When B4P2AsSb (R3m) is calculated with DFT-PBEsol, the G_VRH is 124.4 GPa, the aggregate Young's modulus Y (VRH) is 288.1 GPa, the elastic constant C11 is 316.2 GPa, the elastic constant C12 is 56.85 GPa and the elastic constant C13 is 42.79 GPa.